| formula | case | theory | remark | enthalpy at 298 K relative to the separated reactants [kJ/mol] |
|---|---|---|---|---|
| product complex of the gas-phase ligand exchange Cu(Me-amd) + Si2H6 → CuH + CH3NC(CH3)N(CH3)SiH2SiH3 | singlet; Me-amd: N,N'-dimethylacetamidinate | PW6B95-D3(BJ)//ωB97X-D3(BJ) | not checked against measurements | -142.9 |
| ligand-transfer intermediate in the gas-phase reaction CuI + Al(CH3)3 → Cu(CH3) + Al(CH3)2I | 2S+1 = 1, both reactant-side and product-side bonds present | PW6B95-D3(BJ)//ωB97X-D3(BJ) | not checked against measurements | -133.2 |
| reactant complex of the gas-phase reaction Hf(CH3O)3Cp + Si(OH)(NH2)3 → Hf(OSi(NH2)3)(CH3O)2Cp + CH3OH | singlet; second reactant: a molecular model of a silanol on nitride; surface modeled: silicon nitride | PBE0-D3(BJ)//ωB97X-D3(BJ) | not checked against measurements | -54.8 |
| product complex of the gas-phase ligand exchange Ta((CH3)3CN)(N(CH3)2)3 + Si2H6 → TaH((CH3)3CN)(N(CH3)2)2 + CH3N(CH3)SiH2SiH3 | spin singlet | PBE0-D3(BJ)//ωB97X-D3(BJ) | not checked against measurements | -0.2 |
| prereaction complex for the ligand exchange AlF3(g) + AlH(CH3)2(g) → AlHF2(g) + Al(CH3)2F(g) | spin singlet | ωB97M-V//ωB97X-D3(BJ) | not checked against measurements | -157.4 |
| prereaction complex for the ligand exchange WF6(g) + Al(CH3)2Cl(g) → WClF5(g) + Al(CH3)2F(g) | spin singlet | PW6B95-D3(BJ)//ωB97X-D3(BJ) | not checked against measurements | -23.0 |
| product complex for MoF6 + Si(NH2)3 → MoF5 + SiF(NH2)3 in the gas phase | doublet; second reactant: a molecular model of a K centre, which is a threefold Si with an unpaired electron; surface modeled: silicon nitride | ωB97M-V//ωB97X-D3(BJ) | not checked against measurements | -474.9 |
| reactant complex of the gas-phase reaction Si(CH3)3(N(CH3)2) + Si(OH)(OSiH3)3 → Si(OH)(CH3)3 + Si(OSiH3)3(N(CH3)2) | singlet; second reactant: a molecular model of a lone silanol; surface modeled: silica | PW6B95-D3(BJ)//ωB97X-D3(BJ) | not checked against measurements | -49.7 |
| reactant-complex minimum on the gas-phase potential energy surface for the protolysis AlF3 + CH3CH(CH3)OH → Al(CH3CH(CH3)O)F2 + HF | spin singlet | PBE0-D3(BJ)//ωB97X-D3(BJ) | not checked against measurements | -151.1 |
| reactant complex of the gas-phase ligand exchange Rh(C2H4)2Cp + Al(CH3)3 → Rh(C2H4)2(CH3) + Al(CH3)2Cp | spin singlet | ωB97M-V//ωB97X-D3(BJ) | not checked against measurements | -45.5 |
| the reactant complex of the gas-phase ligand exchange MoO2Br2 + AlH3 → MoH(O)2Br + AlH2Br | singlet | PW6B95-D3(BJ)//ωB97X-D3(BJ) | not checked against measurements | -84.6 |
| the reactant complex of the gas-phase insertion WOCl4 + SiH2 → WO(SiH2Cl)Cl3 | singlet | PBE0-D3(BJ)//ωB97X-D3(BJ) | not checked against measurements | -98.1 |
| reactant complex of the gas-phase ligand exchange MoH2Cp2 + Al(CH3)3 → MoH(CH3)Cp2 + AlH(CH3)2 | spin singlet | ωB97M-V//ωB97X-D3(BJ) | not checked against measurements | -71.5 |
| the product complex of the gas-phase ligand exchange ZrF4 + Al(CH3)2Cl → ZrClF3 + Al(CH3)2F | singlet | r2SCAN-D4//ωB97X-D3(BJ) | not checked against measurements | -143.9 |
| the product complex of the gas-phase ligand exchange TiBr4 + Al(N(CH3)2)3 → Ti(N(CH3)2)Br3 + Al(N(CH3)2)2Br | singlet | r2SCAN-D4//ωB97X-D3(BJ) | not checked against measurements | -162.4 |
| complex of RhH(PF3)2 with AlH2Cl formed when RhCl(PF3)2 and AlH3 exchange ligands in the gas phase | spin singlet | r2SCAN-D4//ωB97X-D3(BJ) | not checked against measurements | -281.0 |
| intermediate of the gas-phase silylation WH2Cp2 + SiH4 → WH2(SiH3)Cp + CpH | singlet state, reacting bonds present: old W–C and new W–Si only | r2SCAN-D4//ωB97X-D3(BJ) | not checked against measurements; strong spin-orbit coupling is left out | 77.5 |
| entrance-channel complex of Si(CH3)3(OCH3)(g) + Si(OH)2(OSiH3)2(g) → Si(CH3)3(OSi(OH)(OSiH3)2)(g) + CH3OH(g) | singlet; second reactant: a molecular model of a geminal silanol; surface modeled: silica | PW6B95-D3(BJ)//ωB97X-D3(BJ) | not checked against measurements | -43.5 |
| ligand-transfer intermediate in the gas-phase reaction TaCl5 + Al(CH3)3 → Ta(CH3)Cl4 + Al(CH3)2Cl | 2S+1 = 1, both reactant-side and product-side bonds present | r2SCAN-D4//ωB97X-D3(BJ) | not checked against measurements | -76.9 |
| complex of CuI with AlClI2 formed when CuCl and AlI3 exchange ligands in the gas phase | spin singlet | ωB97M-V//ωB97X-D3(BJ) | not checked against measurements | -221.2 |
| entrance-channel complex of the gas-phase MoO2Br2 + Si(CH3)(OSiH3)3 → MoO(OSi(OSiH3)3)(CH3)Br2 reaction | singlet; second reactant: a molecular model of a methyl; surface modeled: a low-k organosilicate | ωB97M-V//ωB97X-D3(BJ) | not checked against measurements | -35.2 |
| GaF3···HI precursor complex on the gas-phase protolysis pathway to GaF2I + HF | spin singlet | PW6B95-D3(BJ)//ωB97X-D3(BJ) | not checked against measurements | -44.4 |
| the product complex of the gas-phase reaction Ru(C6H6)(chd) + Si(O)(OSiH3)3 → Ru(cyclo[CH2CHCHCHCHCH])(C6H6) + Si(OH)(OSiH3)3 | doublet; second reactant: a molecular model of a non-bridging oxygen, which is an Si-O radical; surface modeled: silica; chd: 1,3-cyclohexadiene | PW6B95-D3(BJ)//ωB97X-D3(BJ) | not checked against measurements | -204.7 |
| ligand-transfer intermediate in the gas-phase reaction TiF4 + AlH3 → TiHF3 + AlH2F | 2S+1 = 1, both reactant-side and product-side bonds present | ωB97M-V//ωB97X-D3(BJ) | not checked against measurements | -86.6 |
| the reactant complex of the gas-phase reaction Ru(chd)(CO)2 + Si(NH2)(OSiH3)3 → RuH(NHSi(OSiH3)3)(chd)(CO)2 | singlet; second reactant: a molecular model of an amino group on oxide; surface modeled: silicon oxynitride; chd: 1,3-cyclohexadiene | PW6B95-D3(BJ)//ωB97X-D3(BJ) | not checked against measurements | -117.9 |
| the product complex of the gas-phase abstraction TiF4 + SiCl3 → TiF3 + SiCl3F | doublet | PBE0-D3(BJ)//ωB97X-D3(BJ) | not checked against measurements | -95.8 |
| reactant complex of the gas-phase reaction CoCp(CO)2 + Si(OH)4 → Co(OSi(OH)3)(CO)2 + CpH | singlet; second reactant: a molecular model of a silanol, in a model with no Si-H; surface modeled: silica | PW6B95-D3(BJ)//ωB97X-D3(BJ) | not checked against measurements | -27.7 |
| prereaction complex for the ligand exchange AlH(CH3)2(g) + Zn(C2H5)2(g) → AlH(C2H5)(CH3)(g) + Zn(C2H5)(CH3)(g) | spin singlet | PW6B95-D3(BJ)//ωB97X-D3(BJ) | not checked against measurements | -89.7 |
| complex of CrO2(C2H5)Cl with Zn(C2H5)Cl formed when CrO2Cl2 and Zn(C2H5)2 exchange ligands in the gas phase | spin singlet | PBE0-D3(BJ)//ωB97X-D3(BJ) | not checked against measurements | -135.3 |
| reactant complex (RC) for the abstraction Zn(CH3)2(g) + H(g) → Zn(CH2)(CH3)(g) + H2(g) | multiplicity = 2 | PW6B95-D3(BJ)//ωB97X-D3(BJ) | not checked against measurements | -33.2 |
| prereactive complex in the gas-phase abstraction reaction of ZnCl2 with SiH3 forming ZnCl and SiH3Cl | multiplicity = 2 | PW6B95-D3(BJ)//ωB97X-D3(BJ) | not checked against measurements | -34.8 |
| intermediate of the gas-phase ligand exchange Pt(CH3)3Cp + AlH3 → PtH(CH3)2Cp + AlH2(CH3) | 2S+1 = 1, both reactant-side and product-side bonds present | PW6B95-D3(BJ)//ωB97X-D3(BJ) | not checked against measurements; a run didn't converge | -24.6 |